## rock-salt scandium monocarbide (001) (#225), 18.5 Å thick film
DFT-r2SCAN results
density of states within about 0.2 eV of the Fermi level: 0.731 states/eV per atom

## GaMg14Mo (#38), neutral V_Mg center (site 4 of 7), 32-atom supercell
DFT-PBEsol results
mean outward shift of the defect site's first shell of neighbours: -0.019 Å
largest shift of a host atom: 0.134 Å

## MoTe4W (#6), 2D sheet, 1-layer
PBE+D3(BJ) results
cleavage energy: 0.57 J/m2

## SSeSn2, 2D sheet
rev-vdW-DF2 results
remark: doubtful
ionization energy: 4.49 eV

## molybdenum monoarsenide (MoAs) (#194), W_Mo center (site 2 of 2), 1/16 substitution
DFT-PBE results
density of states within about 0.4 eV of the Fermi level: 0.490 states/eV per atom

## AgLi2Sn2, (001)-oriented film, thickness t ≈ 10 Å (ordered-cell indices)
DFT-PBEsol results
remark: doubtful
density of states within about 0.2 eV of the Fermi level: 0.524 states/eV per atom

## Al2AsGa2P3 (#6), Pb_Ga center (next to 2 As and 2 P), (100) biaxial strain ε = +3.6% ({0001} in hexagonal indices), 12.5% Pb substitution
DFT-PBEsol results
lattice constant a: 6.713 Å
lattice constant b: 4.038 Å
lattice constant c: 6.986 Å
mean distance from the doped site to its 4 nearest neighbours: 2.707 Å
change in volume per atom: 0.806 %

## Ge2SeSn2Te3, 2D sheet
DFT-r2SCAN results
remark: doubtful: it includes the strain energy of another functional's geometry
formation energy: -0.07 eV/atom